1. gas-phase dissociative ionization e⁻ + InH2(NHtBu) → InH(NHtBu)⁺ + H + 2 e⁻: r2SCAN-D4//ωB97X-D3(BJ) (remark: not checked against measurements) thermochemical threshold energy at 0 K 9.18 eV